Simulation summary

| compound | space group | case | theory | remark | formation energy relative to that of O's most stable site (extreme Ru-rich limit, where a native defect costs no energy) [eV] | formation energy relative to that of O's most stable site (extreme Si-rich limit, where a native defect costs no energy) [eV] | formation energy relative to that of O's most stable site (chemical potentials midway between their two extremes) [eV] |
|---|---|---|---|---|---|---|---|
| orthorhombic Ru$_{2}$Si | #62 | substitutional O (O_Ru) in the off-centre configuration, Ru (4c), 1NN: Si, 2.44 Å | RPBE | not checked against measurements | 0.56 | 0.14 | 0.24 |